At the DFT-r2SCAN level, an O atom (bonded to 3 In and 1 Zn; 2.98 Å from the defect) at interstitial H (charge +1; as a hydroxyl; nearest metals Zn at 2.4 Å, Zn at 2.5 Å, Ga at 2.6 Å, In at 2.8 Å and Zn at 2.8 Å) in amorphous InGaZnO4 (cooled at 270 K/ps) (remark: not checked against measurements; a learned potential made the glass; includes a lasting rearrangement of the glass; without the cell's charged background, about 0.2 eV higher per unit of positive charge; with the core hole its sign may differ) shows an O 1s BE shift (initial state only) vs. mean O BE of the defect-free film of 0.27 eV and an O 1s BE shift (initial state only, same atom, defective minus pristine) of -0.03 eV.